- gaseous Ag(N2), name: (dinitrogen)silver: ωB97X-D3(BJ) Hirshfeld charge on the Ag atom 0.00 e, Hirshfeld charge on the dinitrogen ligand 0.00 e, Hirshfeld spin population on the Ag atom 0.97, Hirshfeld spin population on the dinitrogen ligand 0.03
- gaseous Ag(MeCp)⁺, doublet, rearranged, cation of: (methylcyclopentadienyl)silver: ωB97X-D3(BJ) Hirshfeld charge on the Ag atom 0.61 e, Hirshfeld spin population on the Ag atom 0.02
- gaseous AgCl(PMe3)⁻, doublet, anion of: chloro(trimethylphosphine)silver: ωB97X-D3(BJ) (remark: the ion is at best metastable) Hirshfeld charge on the Ag atom -0.37 e, Hirshfeld charge on the Cl atom -0.58 e, Hirshfeld charge on the trimethylphosphine ligand -0.05 e, Hirshfeld spin population on the Ag atom 0.87, Hirshfeld spin population on the Cl atom 0.03, Hirshfeld spin population on the trimethylphosphine ligand 0.10